Simulation summary

[GGA-PBEsol] Ir2NiCuAl2 (space group P4mm), -3.6% strain applied along the [110] axis: calculated band gap = 0.00 eV
[HSE] CaMnF6 (space group R-3) (remark: doubtful: it relaxed to a cell whose proportions differ from the given one's by over 8%): formation energy = -3.08 eV per atom
[GGA-PBEsol] ordered MnSe0.5Te0.5 (space group P3m1) (remark: not the ground state; without LO-TO splitting): highest zone-center phonon = 218 cm⁻¹
[LDA] In5GaP4Sb2 (space group Pmm2): formation energy = -0.14 eV per atom